Computed values

Crystal & Symmetry & Case & Theory & Remark & γ$_{surf}$ [J/m^2] & expt. \\
\hline
La2Si3N4O3 & P-421m & (100) surface, 3.9 Å film & WC & doubtful: it includes the strain energy of another functional's geometry & 1.61 & - \\
(0001) trigonal tellurium surface & - & 4.0 Å thick film & DFT-PBE & doubtful: it includes the strain energy of another functional's geometry & 0.53 & - \\
(110) β-mercury sulfide surface & F$\bar{4}$3m, #216 & 18.7 Å thick film & PET-OMat-S+D3(BJ) (machine-learned potential) & - & 0.37 & - \\
(10$\bar{1}$0) hexagonal iron germanide surface & P6/mmm, #191 & 14.3 Å thick film & DFT-PBE & - & 1.44 & - \\
(110) zinc-blende gallium phosphide surface & F$\bar{4}$3m, #216 & 11.5 Å thick film & MACE-MPA-0 (machine-learned potential) & - & 0.74 & surface energy 1.9 J/m² (zinc-blende, (110) face) \\
layered hexagonal AlN & P63/mmc & (11-20) surface, 8.3 Å film & r²SCAN+D3(BJ) & - & 2.52 & - \\
(100) In$_2$GaP$_3$ surface & Imm2, #44 & 4.0 Å thick film & PET-OMAD-S (machine-learned potential) & - & 0.61 & - \\
breithauptite (nickel antimonide) & P6$_3$/mmc, #194 & (11$\bar{2}$0) surface plane, 5.9 Å thick film & DFT-PBEsol & - & 1.21 & - \\
(11$\bar{2}$0) potassium hexafluorobromate surface & R$\bar{3}$, #148 & 3.8 Å thick film & DFT-PBEsol & - & 0.07 & - \\
(10$\bar{1}$0) hafnium nitride surface & P6$_3$/mmc, #194 & 8.1 Å thick film & DFT-r2SCAN & - & 2.20 & - \\
(10$\bar{1}$0) L1₁-ordered PtCu surface & - & 6.3 Å thick film & SevenNet-0 (machine-learned potential) & - & 1.78 & - \\
(010) Ga$_2$AlNAs$_2$ surface & Imm2, #44 & 5.7 Å thick film & MACE-MPA-0 (machine-learned potential) & - & 0.54 & - \\